crystal & case & method & remark & result \\
\hline
amorphous HfO$_2$ with 6.7 OH/nm² & reaction O-[C2H6ClSi]* + HfCl4 → O-HfCl3* + [C2H6ClSi]Cl at a full inhibitor layer of dichlorodimethylsilane (bound by SiMe2Cl2 + H* → SiC2H6Cl* + HCl; 3.3 per nm²), less one molecule per cell,, in-plane cell area 1.19 nm² & r2SCAN+rVV10 & not checked against measurements; one patch of a glass that a learned potential made; other bonds change too & reaction energy from the separated reactants to the adsorbed products -0.15 eV; E(separated products) − E(separated reactants) -0.36 eV \\
bare W(110) slab & reaction C8H20NSi* → CH2* + C7H18NSi* at a full inhibitor layer of (tert-butyl)(dimethylamino)dimethylsilane (bound by SiMe2(tBu)(NMe2) → SiC8H20N* + ½ H2; 2.0 per nm²), in-plane cell area 1.48 nm² & r2SCAN+rVV10 & this method missed its lab check on layers' densities and losses; the products may lie far above their lowest places & reaction energy with products adsorbed -0.14 eV \\
bare TiN(100) & reaction Mo(CO)6 → Mo(CO)5* + CO* at a full inhibitor layer of benzotriazole (bound by benzotriazole → C6H4N3* + ½ H2; 5.0 per nm²), less one molecule per cell,, 1.78 nm² cell, gas at 10 Pa & transition-state theory on rev-vdW-DF2//r2SCAN+rVV10 & not checked against measurements; a higher saddle may lie on the way; a structure isn't fully relaxed; with estimated vibrations & log10 of the reverse rate constant in s⁻¹ at 250 °C -2.0 \\
amorphous SiO$_2$ with a methylated surface, used as a model of SiOCH, having 2.8 Si-CH$_3$ and 1.4 OH per square nanometer & reaction O-H* + Mn(iPr-amd)2 → O-Mn(iPr-amd)* + HiPr-amd (Mn(iPr-amd)2 = bis(N,N'-diisopropylacetamidinato)manganese) at a full inhibitor layer of (dimethylamino)trimethylsilane (bound by SiMe3(NMe2) + H* → SiC3H9* + C2H7N; 0.7 per nm²), in-plane cell area 1.45 nm² & optB88-vdW//r2SCAN+rVV10 & not checked against measurements; one patch of a glass that a learned potential made; the slab may have a lower form & reaction energy from the separated reactants to the adsorbed products -1.94 eV; E(separated products) − E(separated reactants) 0.04 eV \\